Computed values

DFT-PBEsol run on NiPt2CoFe4 [Cm, No. 8], (001)-plane biaxial strain: -0.75% finished: volume = 12.1 Å³ per atom